DFT results

## Ca2SCl2 in R-3m, O substituting for S, 1 in 7
vdW-DF-cx results
substitution energy: -0.58 eV